First-principles data

a calculation of effective masses (r2SCAN on HSE06's structure, without spin-orbit coupling) predicts that Sr3Al3N5 (P-1) has a density-of-states mass of the electrons of 0.35 mₑ, a density-of-states mass of the holes of 5.07 mₑ, a mean hole mass of 2.79 mₑ, an electrons' least distance to the next band, among the states near their edge of 0.90 eV, an electron mass in the lightest direction of 0.32 mₑ and an electron mass in the heaviest direction of 0.41 mₑ.

r2SCAN+rVV10 predicts that ZnBeO2 (Pna21) has a density-of-states mass of the electrons of 0.39 mₑ, a density-of-states mass of the holes of 3.00 mₑ, an electrons' least distance to the next band, among the states near their edge of 3.40 eV, an electron mass in the lightest direction of 0.37 mₑ, an electron mass in the heaviest direction of 0.43 mₑ and a distance from the electrons' edge to the other spin's of 0.00 eV.

r2SCAN+rVV10 predicts that Zn2Si2AsP3 (C2, monoclinic) has a density-of-states mass of the electrons of 0.61 mₑ, a density-of-states mass of the holes of 0.48 mₑ, an electrons' least distance to the next band, among the states near their edge of 0.24 eV, an electron mass in the lightest direction of 0.29 mₑ, an electron mass in the heaviest direction of 0.53 mₑ and a distance from the electrons' edge to the other spin's of 0.00 eV.

a calculation of effective masses (r2SCAN on HSE06's structure, without spin-orbit coupling) gives CaGa4O7 (C2/c, monoclinic) a density-of-states mass of the electrons of 0.37 mₑ, a density-of-states mass of the holes of 6.12 mₑ, a mean hole mass of 2.81 mₑ, an electrons' least distance to the next band, among the states near their edge of 2.75 eV, an electron mass in the lightest direction of 0.37 mₑ and an electron mass in the heaviest direction of 0.39 mₑ.

r2SCAN predicts that tetragonal SiS2 (I-42d) has a density-of-states mass of the electrons of 0.54 mₑ, a density-of-states mass of the holes of 3.28 mₑ, an electrons' least distance to the next band, among the states near their edge of 1.15 eV, an electron mass in the lightest direction of 0.39 mₑ, an electron mass in the heaviest direction of 0.64 mₑ and a distance from the electrons' edge to the other spin's of 0.00 eV.

r2SCAN+rVV10 predicts that Sr2GaSbO6 (C2/m, monoclinic) has a density-of-states mass of the electrons of 0.32 mₑ, a density-of-states mass of the holes of 5.33 mₑ, an electrons' least distance to the next band, among the states near their edge of 3.98 eV, an electron mass in the lightest direction of 0.29 mₑ, an electron mass in the heaviest direction of 0.34 mₑ and a distance from the electrons' edge to the other spin's of 0.00 eV.

r2SCAN+rVV10 gives Y3AlO6 (Cmc21, orthorhombic) a density-of-states mass of the electrons of 0.83 mₑ, a density-of-states mass of the holes of 3.73 mₑ, an electrons' least distance to the next band, among the states near their edge of 0.32 eV, an electron mass in the lightest direction of 0.59 mₑ, an electron mass in the heaviest direction of 1.66 mₑ and a distance from the electrons' edge to the other spin's of 0.00 eV.

r2SCAN+rVV10 predicts that B3 MgSe has a density-of-states mass of the electrons of 0.22 mₑ, a density-of-states mass of the holes of 4.92 mₑ, an electrons' least distance to the next band, among the states near their edge of 4.31 eV, an electron mass in the lightest direction of 0.22 mₑ, an electron mass in the heaviest direction of 0.22 mₑ and a distance from the electrons' edge to the other spin's of 0.00 eV.

r2SCAN+rVV10, without spin-orbit coupling, at 300 K gives CdAlSbS (R3m) a density-of-states mass of the electrons of 0.17 mₑ and a density-of-states mass of the holes of 1.05 mₑ.

r2SCAN+rVV10, without spin-orbit coupling, at 300 K gives CsLaCdS3 (Cmcm, orthorhombic) a density-of-states mass of the electrons of 0.37 mₑ and a density-of-states mass of the holes of 8.30 mₑ.

r2SCAN+rVV10 gives CaLaMgTaO6 (P21, monoclinic) a density-of-states mass of the electrons of 2.85 mₑ, a density-of-states mass of the holes of 10.44 mₑ, an electrons' least distance to the next band, among the states near their edge of 0.08 eV, an electron mass in the lightest direction of 1.86 mₑ, an electron mass in the heaviest direction of 7.27 mₑ and a distance from the electrons' edge to the other spin's of 0.00 eV.

r2SCAN gives Ba3SiO5 (I4/mcm) a density-of-states mass of the electrons of 3.16 mₑ, a density-of-states mass of the holes of 6.64 mₑ, an electrons' least distance to the next band, among the states near their edge of 0.64 eV, an electron mass in the lightest direction of 0.76 mₑ, an electron mass in the heaviest direction of 5.96 mₑ and a distance from the electrons' edge to the other spin's of 0.00 eV.